First-principles data

Compound  System  Theory  Remark  Principal ²⁷Al hyperfine coupling of smallest magnitude [MHz]  Aluminum-27 A-tensor principal value ranked second by magnitude [MHz]  Aluminum-27 A-tensor principal value with the largest magnitude [MHz]
sapphire (aluminium oxide)  nearest-neighbor V<sub>Al</sub>–Mg<sub>Al</sub> pair, charge -1, spin 1/2, about C1 symmetry, nucleus: Al with 6 O at 1.82 to 1.99 Å, 1.92 Å from the atom with the most spin  HSE06 hybrid DFT  the ground state is unsure; the isotropic part lacks core polarization  -21.4  -24.7  -24.9
2H-aluminium nitride  C<sub>N</sub> defect, charge +2, spin 1/2, about Cs symmetry, nucleus: Al with 3 N at 1.81 Å and 1 C at 2.00 Å, 2.0 Å from the atom with the most spin  HSE06 hybrid DFT  this charge is never the stable one; the ground state is unsure; the isotropic part lacks core polarization  -8.77  -10.8  -12.2